amorphous SiO2 with 4.1 OH per nm², C atom (in a molecule with no bond to the surface; bonded to H, 2 C and Hf; one of 10 alike) of intact adsorbed HfCp2Cl2, coverage 0.69 per nm² | r²SCAN ΔSCF on r²SCAN+rVV10 geometries (remark: not checked against measurements; one small patch, and a learned potential made the glass; the surface is metastable, as it has a lower form) | core-level C 1s binding-energy shift (relative to C bonded to H, 2 C and Hf in gaseous HfCp2Cl2): -0.57 eV | initial-state part of the C 1s shift (relative to C bonded to H, 2 C and Hf in gaseous HfCp2Cl2): 0.03 eV | final-state (screening) part of the C 1s shift (relative to C bonded to H, 2 C and Hf in gaseous HfCp2Cl2): -0.60 eV